DFT results

Task: estimate the PBE result for famatinite-type AsCu3Se4 (+0.75% isotropic strain within the (100) plane).
Answer: V/N 22.4 Å3/atom

Q: What does HSE06@PBE give for O5SiW (I4mm)?
A: The theoretical bandgap is 3.55 eV.

Task: estimate the PBEsol result for Mg3S3SeZn (Pmm2) (-1% isotropic strain within the (001) plane).
Answer: V/N 22.3 Å3/atom

Task: estimate the HSE06 result for Al3BP2As2 (Pmm2).
Answer: theoretical bandgap 1.41 eV